{"formula": "one sulfur atom introduced into the amorphous WN structure", "case": "mean over supercells, 50 % occupancy of the lowest-energy site vs. ideal triplet S₂ gas", "xc": "DFT-r2SCAN", "remark": "not checked against measurements; the glass itself settled at a site, which makes this unsure; a most stable site has a host atom moved to another place, and a lower one may have been missed; a learned potential made the glass", "base-10 logarithm of the gas pressure in bar at 25 °C": -21.1, "base-10 logarithm of the gas pressure in bar at 100 °C": -14.8, "base-10 logarithm of the gas pressure in bar at 400 °C": -3.8}
{"formula": "one chlorine atom introduced into the amorphous TiSi structure", "case": "energetically preferred site at half saturation, equilibrated with an ideal Cl₂ gas reservoir, averaged over cells", "xc": "RPBE on rescaled r2SCAN geometries", "remark": "not checked against measurements; a site's energy may be too low, if the glass itself settled; a most stable site has a host atom moved to another place, and a lower one may have been missed; a learned potential made the glass", "base-10 logarithm of the gas pressure in bar at 25 °C": 11.4, "base-10 logarithm of the gas pressure in bar at 100 °C": 11.0, "base-10 logarithm of the gas pressure in bar at 400 °C": 10.1}
{"formula": "one nitrogen atom introduced into the amorphous Ru₇₀Ta₃₀ structure", "case": "energetically preferred site at half saturation, equilibrated with an ideal N₂ gas reservoir, averaged over cells", "xc": "PBEsol on rescaled r2SCAN geometries", "remark": "not checked against measurements; the glass itself settled at a site, which makes this unsure; a most stable site has a host atom moved to another place, and a lower one may have been missed; a learned potential made the glass", "base-10 logarithm of the gas pressure in bar at 25 °C": -34.4, "base-10 logarithm of the gas pressure in bar at 100 °C": -25.7, "base-10 logarithm of the gas pressure in bar at 400 °C": -10.3}
{"formula": "an extra H atom in amorphous TaC", "case": "mean over cells, most stable site half filled in equilibrium with ideal H2 gas", "xc": "RPBE on rescaled r2SCAN geometries", "remark": "not checked against measurements; the glass itself settled at a site, which makes this unsure; a learned potential made the glass", "base-10 logarithm of the gas pressure in bar at 25 °C": -0.6, "base-10 logarithm of the gas pressure in bar at 100 °C": 0.9, "base-10 logarithm of the gas pressure in bar at 400 °C": 3.6}
{"formula": "one helium atom introduced into the amorphous WSi₂ structure", "case": "mean over cells, most stable site half filled in equilibrium with ideal He gas", "xc": "PBEsol on rescaled r2SCAN geometries", "remark": "not checked against measurements; a most stable site has a host atom moved to another place, and a lower one may have been missed; a learned potential made the glass", "base-10 logarithm of the gas pressure in bar at 25 °C": 26.5, "base-10 logarithm of the gas pressure in bar at 100 °C": 22.4, "base-10 logarithm of the gas pressure in bar at 400 °C": 15.1}
{"formula": "one fluorine atom introduced into the amorphous Mo₂C structure", "case": "energetically preferred site at half saturation, equilibrated with an ideal F₂ gas reservoir, averaged over cells", "xc": "RPBE on rescaled r2SCAN geometries", "remark": "not checked against measurements; a site's energy may be too low, if the glass itself settled; a most stable site has a host atom moved to another place, and a lower one may have been missed; a learned potential made the glass", "base-10 logarithm of the gas pressure in bar at 25 °C": -33.8, "base-10 logarithm of the gas pressure in bar at 100 °C": -25.3, "base-10 logarithm of the gas pressure in bar at 400 °C": -10.2}
{"formula": "one nitrogen atom introduced into the amorphous Ti₃₅Si₂₂N₄₃ structure", "case": "energetically preferred site at half saturation, equilibrated with an ideal N₂ gas reservoir, averaged over cells", "xc": "PBEsol on rescaled r2SCAN geometries", "remark": "not checked against measurements; a most stable site has a host atom moved to another place, and a lower one may have been missed; a learned potential made the glass", "base-10 logarithm of the gas pressure in bar at 25 °C": -56.9, "base-10 logarithm of the gas pressure in bar at 100 °C": -43.6, "base-10 logarithm of the gas pressure in bar at 400 °C": -20.1}